DFT results

r²SCAN+rVV10 run on CaMgTe2 (R-3m) finished: average Bader volume of Ca = 14.6 Å3, average Bader volume of Mg = 6.9 Å3, average Bader volume of Te = 47.1 Å3
r²SCAN run on tetragonal Sc5Mg2NiPd2 (P4/mbm) finished: optical reflectivity R at 450 nm = 49 %, optical reflectivity R at 550 nm = 55 %, optical reflectivity R at 633 nm = 59 %, optical reflectivity R at 650 nm = 60 %
r²SCAN run on orthorhombic La3YS4 (Cmmm) finished: density of states at the Fermi energy = 0.54 per eV per atom
HSE run on rhombohedral Na2MnGeF6 (R3) finished: theoretical minimum vertical gap between the valence and conduction bands = 5.21 eV
r²SCAN run on VFe2Ir5 (Fmm2) finished: average net Bader charge per V atom = 1.32 e, average net Bader charge per Fe atom = 0.72 e, average net Bader charge per Ir atom = -0.55 e
r²SCAN+U run on MgMnInO4 (P4122) finished: average net Bader charge per Mg atom = 1.75 e, average net Bader charge per Mn atom = 1.82 e, average net Bader charge per In atom = 1.92 e, average net Bader charge per O atom = -1.38 e
r²SCAN run on Mg8Pt2Ga (C2/m) finished: theoretical band gap = 0.00 eV
r²SCAN run on tetragonal TiCu4Zn3 (P4/mmm) finished: Ti 3d projected DOS at the Fermi level (states/eV per Ti atom) = 1.64, Cu 3d projected DOS at the Fermi level (states/eV per Cu atom) = 0.10, Zn 3d projected DOS at the Fermi level (states/eV per Zn atom) = 0.008
r²SCAN run on cubic Sc2CoCu (Fm-3m) finished: ε_2 at 3 eV excluding the intraband (Drude) term = 8.5, ε_2 at 5 eV excluding the intraband (Drude) term = 7.3
r²SCAN run on hexagonal Zr6BAs2 (P-62m) finished: ρ × λ (worst axis) = 113 ×10⁻¹⁶ Ω m²
r²SCAN run on cubic ScZrZnGa (F-43m) finished: cell volume per atom = 18.4 Å3/atom
r²SCAN run on tetragonal Ba3RhO5 (P4/mbm) finished: absolute difference between majority- and minority-spin VBM energies = 0.17 eV, onset of opposite-spin states above the bottom of the conduction band = 3.07 eV
r²SCAN run on Sr2Ni3ZnAs4 (P-4m2) finished: density of states at the Fermi energy = 0.36 per eV per atom
r²SCAN run on tetragonal Hf6InGa (P4/mmm) finished: E_f = -0.22 eV per atom
HSE run on triclinic CoSiF6·6H2O (P-1) finished: theoretical band gap = 5.11 eV
r²SCAN+U run on Cd(VO)2(PO4)2 (P21/c) finished: V_zz(Cd) = -3.97 ×10²¹ V/m², EFG asymmetry (Cd) = 0.52